Simulation summary

Mg4Pd2Ag (space group R-3m)
functional: r2SCAN meta-GGA
bare Drude plasma energy: 6.30 eV
lowest principal unscreened plasma frequency: 5.97 eV
lowest plasmon excitation energy: 7.19 eV
plasmonic FOM (−Re ε/Im ε) at 633 nm: 2.0
fraction of incident sunlight absorbed by an opaque specimen: 21 %
visible light transmission (VLT) through a 10 nm film: 42 %

cubic La2ZnAl intermetallic (space group Fm-3m)
functional: r2SCAN meta-GGA
bare Drude plasma energy: 3.09 eV
lowest plasmon excitation energy: 11.83 eV
plasmonic FOM (−Re ε/Im ε) at 633 nm: 0.06
fraction of incident sunlight absorbed by an opaque specimen: 39 %
visible light transmission (VLT) through a 10 nm film: 18 %
avg. Im ε_inter for λ from 800 to 2500 nm: 37